{"formula": "unsupported (001) nanosheet comprising 5 cationic layers of t-HfO2 (P42/nmc)", "case": "hkl relative to a 3.6 Å × 3.6 Å × 5.2 Å cell, unpassivated", "xc": "PBEsol on r2SCAN+rVV10 geometries", "remark": "not checked against measurements; it may have no barrier to the lower form; only metastable", "E_surf (mean of both faces) [J/m^2]": 1.44, "total energy relative to the bulk m-phase (P21/c) [meV per cation]": 590.9, "magnitude of the vacuum-level step across the film [eV]": 0.01}